Simulation summary

When Co4HfZrGe4 [Cmmm] is calculated with WC, the volume is 14 Å³/atom.

We ran HSE06@PBE on the Li2LuCl5 (100) surface [I4/m] (4.0 Å slab) and found that its computed smallest direct gap is 3.661 eV.